DFT results

NaRbK2OI2 (I4mm, #107) was studied in PBEsol, where its ΔEf equals -1.38 eV atom⁻¹.
Within vdW-DF-C09, NbNi2 (Cmcm) (remark: doubtful: it includes the strain energy of another functional's geometry) is found to have a ΔEf of -0.28 eV atom⁻¹.
Within SG4, SrAg2Al3 (P6/mmm, #191) is found to have a ΔEf of -0.28 eV atom⁻¹.
MgCu2Se2 (P-3m1, #164) was studied in PBEsol, where its ΔEf equals -0.50 eV atom⁻¹.
Within PET-OMat-S (machine-learned potential), NaCdP (P-6m2, #187) is found to have a ΔEf of -0.25 eV atom⁻¹.
Within RPA@PBEsol, Ir3Zn (P-6m2, #187) (remark: doubtful: it includes the strain energy of another functional's geometry) is found to have a ΔEf of -0.04 eV atom⁻¹.
Y2AlInBr8 (P-1) was studied in SCAN (remark: doubtful: it includes the strain energy of another functional's geometry), where its ΔEf equals -1.66 eV atom⁻¹.
LiBaSH (P4/nmm, #129) was studied in MACE-MPA-0 (machine-learned potential), where its ΔEf equals -1.13 eV atom⁻¹.
ordered Mg0.5Zn0.5KF3 (Fm-3m, #225) was studied in vdW-DF3-opt1, where its ΔEf equals -3.08 eV atom⁻¹.
CaLi2AlS4 (I-42m, #121) was studied in r2SCAN, where its ΔEf equals -1.45 eV atom⁻¹.
AgIn2PS2 (I-4m2) was studied in PBEsol, where its ΔEf equals -0.34 eV atom⁻¹.
Within optB88-vdW, ordered Ba0.25Sr0.5Ca0.25S (P2/m, #10) is found to have a ΔEf of -2.53 eV atom⁻¹.
Within LDA, LiYTe2 (R3m) is found to have a ΔEf of -0.98 eV atom⁻¹.
Hg3STe2 (Cc) was studied in optB86b-vdW (remark: doubtful: it includes the strain energy of another functional's geometry), where its ΔEf equals -0.10 eV atom⁻¹.
PtZnAgSb (F-43m) was studied in RPA@r2SCAN, where its ΔEf equals 0.02 eV atom⁻¹.
Within r2SCAN+D3(BJ), InGaS3 (Cmc2_1, #36) is found to have a ΔEf of -0.88 eV atom⁻¹.
Nb3W (Pm-3n, #223) was studied in MACE-MPA-0 (machine-learned potential), where its ΔEf equals 0.01 eV atom⁻¹.
HgN2 (C2/m, #12) was studied in PBEsol, where its ΔEf equals 0.11 eV atom⁻¹.
W2GaC (R3m, #160) was studied in LDA (remark: doubtful: it includes the strain energy of another functional's geometry), where its ΔEf equals 0.03 eV atom⁻¹.
CaGa2Sb2O7 (R32, #155) was studied in HSE06, where its ΔEf equals -1.87 eV atom⁻¹.
Within PBEsol, AgSn (P4/nmm) is found to have a ΔEf of 0.01 eV atom⁻¹.
Sr2ScSbO6 (I4/m, #87) was studied in LDA (remark: doubtful: it includes the strain energy of another functional's geometry), where its ΔEf equals -3.08 eV atom⁻¹.
Ca2AlSn3Ge4 (Cm, #8) was studied in PBEsol, where its ΔEf equals -0.26 eV atom⁻¹.
CsTlPb2Cl6 (R3, #146) was studied in LAK (remark: doubtful: it includes the strain energy of another functional's geometry), where its ΔEf equals -1.69 eV atom⁻¹.
Within HSE06, TiHfNi (Fmmm, #69) (remark: doubtful: it includes the strain energy of another functional's geometry) is found to have a ΔEf of -0.21 eV atom⁻¹.
Within PBEsol, Ta8CoSi3 (P422) is found to have a ΔEf of -0.54 eV atom⁻¹.
Within HSE06, ZrPdIn (Cmcm, #63) (remark: doubtful: it includes the strain energy of another functional's geometry) is found to have a ΔEf of -0.69 eV atom⁻¹.
ordered TaMo1.5W0.5 (Cmmm, #65) was studied in HSE06, where its ΔEf equals -0.18 eV atom⁻¹.
Within LDA, YNi4Ge (Cmmm, #65) is found to have a ΔEf of -0.57 eV atom⁻¹.
Within PET-OMat-S (machine-learned potential), TiCoCuSn (F-43m, #216) is found to have a ΔEf of -0.25 eV atom⁻¹.
Sc3As2S (Immm, #71) was studied in PET-OMAD-S (machine-learned potential), where its ΔEf equals -1.66 eV atom⁻¹.
Within PET-OMAD-S (machine-learned potential), CaPdSiN (P4/nmm, #129) is found to have a ΔEf of -1.05 eV atom⁻¹.